1. monoclinic Br2 O6 Sr1 (Cc): r2SCAN powder d 1.54 pm/V, largest d with pump and harmonic polarised alike 2.90 pm/V, Miller ratio 0.229 pm/V
2. TeO2 (Fdd2): r2SCAN refractive indices for light polarised (along a) 2.147, refractive indices for light polarised (along b) 2.280, refractive indices for light polarised (along c) 1.839; vs experiment: TeO2 (paratellurite, P41212): refractive index 2.4315 (single crystal, at 404.7 nm, in the basal plane), refractive index 2.43 (single crystal, at 589.3 nm, along c)
3. orthorhombic Au1 Na2 O2 Rb1 (Pnnm): r2SCAN (remark: without LO-TO splitting) highest zone-center phonon 610 cm⁻¹
4. SrPtIn (Pnma): r2SCAN mean phonon frequency (Sr) 113 cm-1, mean phonon frequency (Pt) 76 cm-1, mean phonon frequency (In) 109 cm-1
5. CsAsF4 (P21): r2SCAN (remark: signs depend on the cell's orientation) piezoelectric stress coefficient (e14) -0.01 C/m², piezoelectric stress coefficient (e16) -0.10 C/m², piezoelectric stress coefficient (e21) -0.16 C/m², piezoelectric stress coefficient (e22) -0.23 C/m², piezoelectric stress coefficient (e23) 0.13 C/m², piezoelectric stress coefficient (e25) -0.02 C/m²
6. monoclinic Au2 F8 Mg1 (P21/c): r2SCAN static dielectric constant 4.3
7. Y4Sb3Te (Pmmm): PBEsol + SOC highest phonon energy 22 meV
8. CsNaS (P4/nmm), holes: HSE06 + SOC highest power factor over relaxation time (with a coefficient of at least 100 microvolt per K, 300 K) 9.2 ×10¹⁰ W/(m K² s)
9. CaCuBi (P63/mmc): r²SCAN+rVV10 percent change of axes for 1 percent of volume (a) 0.18, percent change of axes for 1 percent of volume (c) 0.63
10. La(CN2)Br (P21/m): r2SCAN rms displacement along one axis at 0 K (La) 0.035 Å, rms displacement along one axis at 0 K (C) 0.057 Å, rms displacement along one axis at 0 K (N) 0.062 Å, rms displacement along one axis at 0 K (Br) 0.045 Å
11. hexagonal O2 Sc2 Se1 (P63/mmc): r²SCAN + SOC undoped Seebeck coefficient with scattering by density of states (900 K) 262 μV/K
12. cubic ordered Mg0.25Zn0.75S (P-43m): r2SCAN (remark: signs depend on the cell's orientation) electrons' part of the Pockels coefficient (r41) -1.10 pm/V
13. monoclinic In1 O4 Ta1 (C2/m): r2SCAN highest polar longitudinal frequency 996 cm-1
14. monoclinic C1 Cs3 O8 V1 (Cm): r2SCAN electron Frohlich coupling 13.4, hole Frohlich coupling 27.1, mean longitudinal polar phonon 24 meV
15. Zn2TaN3 (Cmc21): r2SCAN rms displacement at 298 K (Zn, a) 0.082 Å, rms displacement at 298 K (Zn, b) 0.079 Å, rms displacement at 298 K (Zn, c) 0.084 Å, rms displacement at 298 K (Ta, a) 0.061 Å, rms displacement at 298 K (Ta, b) 0.059 Å, rms displacement at 298 K (Ta, c) 0.066 Å
16. trigonal As1 Mg1 O6 Rh1 (P-31c): PBEsol+U static dielectric constant 50.1